First-principles data

Within optB88-vdW, NbW$_3$Se$_6$Te$_2$ [P3m1, no. 156] is found to have an electronic density of states near the Fermi level (within about 0.4 eV) of 0.270 states/eV per atom.
Mn$_5$Al$_8$ [R3m, no. 160] was studied in PBEsol+DMFT, where its largest long-lived d-shell local moment in the paramagnetic state equals 0.758 μ_B and its largest unscreened (instantaneous) d-shell local moment equals 2.101 μ_B.
C$_{\mathrm{N}}$ (next to 3 Ga and 1 In) in InGa$_3$N$_2$As$_2$ [R3m, no. 160] (1 in 8) was studied in BLYP, where its theoretical HOMO-LUMO gap equals 0.000 eV.
Ba$_2$Zn$_6$In [P$\bar{3}$m1, no. 164] was studied in GGA-PBEsol, where its ΔE$_f$ equals -0.2 eV per atom.
Within r²SCAN+D3(BJ), neutral Rb$_{\mathrm{Cs}}$ in Cs$_2$RbGaF$_6$ [Fm$\bar{3}$m, no. 225] (40-atom cell, from the pure elements) is found to have a formation energy E$_f$ of 0.2 eV.
Within HSE06 hybrid DFT, La$_6$As$_2$P$_3$Se [P$\bar{1}$, no. 2] is found to have an electronic density of states near the Fermi level (within about 0.4 eV) of 0.187 states/eV per atom.
Neutral V$_{\mathrm{In}}$ (site 1 of 3) in Au$_2$In$_3$Sn [P$\bar{4}$m2, no. 115] (24-atom cell, from the pure elements) was studied in GGA-PBEsol (remark: doubtful), where its formation energy E$_f$ equals 0.8 eV.
A neutral Al-on-Ti antisite in TiMoAlN [P-3m1] (32-atom cell, from the pure elements) was studied in GGA-PBEsol, where its formation energy E$_f$ equals 2.0 eV.
Within GGA-PBEsol, N substituting for C in Ge2C [I-4m2] (10% N) (remark: doubtful: the average over energy may be far from the value at the Fermi level itself, and can even change the other way) is found to have an electronic density of states near the Fermi level (within about 0.4 eV) of 0.153 states/eV per atom.
Ba$_2$Ga$_3$Si [P$\bar{6}$m2, no. 187] was studied in r2SCAN meta-GGA, where its ΔE$_f$ equals -0.6 eV per atom.
Neutral He$_{\mathrm{i}}$ in CaMg$_{11}$Pd [P$\bar{1}$, no. 2] (26-atom cell) was studied in r2SCAN meta-GGA, where its displacement d$_{max}$ of the most displaced host atom equals 0.335 Å.
Mo$_{\mathrm{Nb}}$ in NbVO$_5$ [Pmn2$_1$, no. 31] (12.5% Mo) was studied in rMS-RPBEl, where its total magnetization of the cell equals 1.001 μ_B and its largest local magnetic moment (spin contribution) equals 0.923 μ_B.